Computed values

Within harmonic transition-state theory on RPBE//rev-vdW-DF2, Ti(CH3)* → Ti(CH2)* + H* on C49 TiSi2(021) (Si-terminated, a < c < b setting) (remark: the barrier may be too low, as DFT didn't follow the whole path) is found to have a lg(k_fwd/s⁻¹) at 200 °C of 2.5, a lg(k_fwd/s⁻¹) at 300 °C of 4.3, a lg(k_fwd/s⁻¹) at 400 °C of 5.5 and a base-10 logarithm of the per-site reverse rate constant in s⁻¹ at 300 °C and unit coverages of 7.3.